Computed values

According to r2SCAN+U, Ca2NiTiO6 in R-3 has a wavenumber of the most intense infrared band of 580 cm-1, an intensity of the strongest IR band of 3857 km/mol, a total IR intensity of 19167 km/mol and a highest longitudinal-optic (LO) polar mode frequency of 739 cm-1. According to HSE06 with spin–orbit coupling, mobile holes (h⁺) in ordered CdSe0.5S0.5 in P-4m2, tetragonal has a maximum PF/τ at room temperature with a Seebeck coefficient of at least 100 μV/K in magnitude of 7.7 ×10¹⁰ W/(m K² s).